[r2SCAN meta-GGA] neptunium dihydride(110) surface (space group Fm-3m), outermost layer half a plane of NpH2, subsurface NpH2: surface energy = 1.0 J m-2
[r²SCAN+U] Hf1 O6 V2(010) surface (space group C2/m), outermost layer Hf1 O6 V2, subsurface Hf1 O6 V2, from the bulk band edges: ionisation energy = 5.7 eV